First-principles data

At the PET-OMat-S (machine-learned potential) level, Nb2FeNiSn2 (I-42d, tetragonal) shows a ΔEf of -0.25 eV per atom. According to PBEsol, Zr2CrN (P-3m1, trigonal) has a ΔEf of -0.66 eV per atom.